Calculated properties

We ran r2SCAN+rVV10 on triclinic C₁₅H₁₆INO (#2) and found that its volume is 10.1 Å^3/atom. We ran r2SCAN+rVV10 shifted to the HSE06 gap on monoclinic CuOF₂ (#12) and found that its RI (long-wavelength limit) is 1.54, its high-frequency dielectric constant is 2.37, its refractive index at a wavelength of 589 nm is 1.56, its birefringence Δn at long wavelengths is 0.167, its birefringence at 589 nm is 0.176 and its Abbe number is 39. When tetragonal V₅Ru₄Rh (#123) is calculated with r2SCAN, the rhodium electric field gradient (V_zz) is 2.10 ×10²¹ V/m² and the Rh quadrupolar asymmetry parameter η_Q is 0.00. When WPt (Amm2) is calculated with r2SCAN, the ε′(633 nm) is 11 and the imaginary part of the dielectric function at 633 nm is 34.